Simulation summary

Calculations on Sn2CGe (P3m1) with DFT-PBEsol yield a mean atomic volume of 21.7 Å3/atom.
With MACE-MPA-0 (machine-learned potential), we obtain for La4Y2O9 (R3) (-1% (0001) biaxial strain) a mean atomic volume of 15.6 Å3/atom.
With DFT-PBE, we obtain for Pd2Pt3 (I4/mmm) a mean atomic volume of 15.5 Å3/atom.
With DFT-PBE, we obtain for TiVO4 (Pmn21) a mean atomic volume of 10.4 Å3/atom.